Computed values

* Fr2Rb2V3F10 (C2/m): r2SCAN+U net moment 0.00 μB/atom
* ordered Cs0.5Rb0.5MgF3 (Fm-3m): r2SCAN0 net moment 0.00 μB/atom
* TiF3 (C2/c): r2SCAN+U net moment 0.25 μB/atom
* SrHgPb (P3m1): DFT-r2SCAN net moment 0.00 μB/atom
* La2NiH6 (P21/m): DFT-r2SCAN net moment 0.00 μB/atom
* Mg3Si2O5(OH)4 (P31m): r2SCAN+D3 net moment 0.00 μB/atom
* Co3Fe2F15 (C2/c): r2SCAN+U net moment 0.00 μB/atom
* Mn4Rh4PdSb (C2/m): r2SCAN+rVV10 net moment 1.90 μB/atom
* Ti3Fe3Si2B (P-62m): DFT-PBE net moment 0.00 μB/atom
* Li4Mg3Hg2 (R3): DFT-r2SCAN net moment 0.00 μB/atom
* nadorite (PbSbO2Cl): DFT-r2SCAN net moment 0.00 μB/atom
* LiMnSe2 (P-6m2): DFT-r2SCAN net moment 1.03 μB/atom